First-principles data

crystal & case & theory & remark & log10 of the uptake rate on W(110) over that on bare HfO2 (150 °C) & log10 of the uptake rate on W(110) over that on bare HfO2 (250 °C) & log10 of the uptake rate on W(110) over that on bare HfO2 (350 °C) \\
\hline
bare W(110) versus bare amorphous HfO2 & initial uptake of tetrakis(dimethylamido)hafnium with no inhibitor, precursor at 10 Pa & transition-state theory on optB88-vdW//r2SCAN+rVV10 (no better than guessing on published processes) & r2SCAN+rVV10 missed its lab check on sticking probabilities; first steps on ideal surfaces, not a film's selectivity; one patch of a glass that a learned potential made; this approach missed its lab check on selectivity; uptake on W(110) may be too high; uptake on bare HfO2 may be too high & 0.0 & 0.0 & 0.0 \\